Calculated properties

Se vacancy near the interface of amorphous Al₂O₃ on monolayer WSe₂, 1.6 Å into the monolayer WSe2 from interface 1
functional: HISS
remark: one site in one model; one charge is only metastable; includes a wider rearrangement of the stack; the same calculation in HSE06 missed its lab check
transition level above valence band of monolayer WSe2 (-1/-2): 1.93 eV